Computed values

We ran HSE06 on B on Hf's site in monoclinic HfO2 [P21/c] (charge 0, spin 1/2, about C1 symmetry, nucleus: O with 3 Hf at 2.11 to 2.23 Å and 1 O at 2.19 Å, with the most spin) and found that its ¹⁷O A-tensor eigenvalue of smallest magnitude is 65.7 MHz, its ¹⁷O A-tensor eigenvalue of intermediate magnitude is 66.1 MHz, its largest-magnitude principal value of the ¹⁷O hyperfine tensor is -247 MHz and its A_iso^core(¹⁷O) is 89.7 MHz.
We ran transition-state theory on rev-vdW-DF2//r²SCAN+rVV10 on the reaction MoCl5 → MoCl4* + Cl* at a full inhibitor layer of bis(dimethylamino)dimethylsilane (bound by SiMe2(NMe2)2 + H* → SiC4H12N* + C2H7N; 2.3 per nm²) on hydroxylated m-ZrO₂(1̄11) surface (4.5 bridging OH/nm²) (1.33 nm² surface unit cell, gas-phase pressure of 10 Pa) (remark: not checked against measurements; from a constrained structure, not a true saddle; the final products' energy is unknown; the reference layer relaxed to a lower form; with estimated vibrations) and found that its lg(r_net / s⁻¹) per site, competing pathways excluded, T = 250 °C is -35.6, its lg(r_net / s⁻¹) per site, competing pathways excluded, T = 400 °C is -27.7 and its lg(r_net / s⁻¹) per site, competing pathways excluded, T = 550 °C is -22.7.